Simulation summary

When MoBr adsorbed on Si-terminated hexagonal MoSi2(10-11) is calculated with rev-vdW-DF2, the shortest Mo–Si bond length between adsorbate and surface is 2.32 Å, the shortest bond from adsorbate Mo to surface Mo is 2.66 Å and the Mo–Br bond length in the adsorbate is 2.42 Å.